First-principles data

RPBE on rescaled r²SCAN geometries predicts that a freestanding 0.71 nm (111) film of cubic scandium trialuminide in Pm-3m, no. 221 (3 atomic planes, ordered array of 3.5 O adatoms per nm² on the upper surface) (remark: not checked against measurements) has an adsorption energy per O atom relative to ½ O2 (negative = bound, no ZPE) of -4.26 eV.

RPBE on rescaled r²SCAN geometries gives a freestanding 0.8 nm (0001) film of hexagonal molybdenum monophosphide in P-6m2, no. 187 (5 atomic layers, Mo-terminated on both sides, ordered O adlayer of 5.5 atoms/nm² on the top surface) (remark: not checked against measurements) an adsorption energy per O atom relative to ½ O2 (negative = bound, no ZPE) of -3.87 eV.

PBEsol on rescaled r²SCAN geometries predicts that a free-standing 0.63 nm thick (110) film of RuAl in Pm-3m (3 atomic layers, with 7.9 O atoms/nm² adsorbed in an ordered layer on the top face) (remark: not checked against measurements) has an adsorption energy per O atom relative to ½ O2 (negative = bound, no ZPE) of -3.21 eV.

PBEsol on rescaled r²SCAN geometries gives a freestanding 1.14 nm (100) film of cubic elemental rhodium in Fm-3m, no. 225 (6 atomic planes, ordered array of 6.9 O adatoms per nm² on the upper surface) (remark: not checked against measurements) an adsorption energy per O atom relative to ½ O2 (negative = bound, no ZPE) of -2.07 eV.

RPBE on rescaled r²SCAN geometries gives a freestanding 0.71 nm (100) film of cubic cobalt disilicide in Fm-3m, no. 225 (5 atomic layers, Si-terminated on both sides, ordered O adlayer of 7.1 atoms/nm² on the top surface) (remark: not checked against measurements) an adsorption energy per O atom relative to ½ O2 (negative = bound, no ZPE) of -2.84 eV.

DFT-r2SCAN gives a freestanding 0.84 nm (001) film of orthorhombic nickel monosilicide in Pnma, no. 62 (12 atomic planes, both surfaces ending in Si 0.59 Å above the adjacent Ni plane as cut, ordered O overlayer adsorbed on the upper surface at a coverage of 5.9 atoms nm⁻²) (remark: not checked against measurements) an adsorption energy per O atom relative to ½ O2 (negative = bound, no ZPE) of -3.12 eV.

RPBE on rescaled r²SCAN geometries gives a freestanding 1.18 nm (001) film of tetragonal niobium monoarsenide in I41md, no. 109 (8-atomic-layer slab, asymmetric termination, ordered O adsorption on the Nb-terminated top side at a coverage of 8.3 × 10¹⁴ atoms/cm²) (remark: not checked against measurements) an adsorption energy per O atom relative to ½ O2 (negative = bound, no ZPE) of -3.71 eV.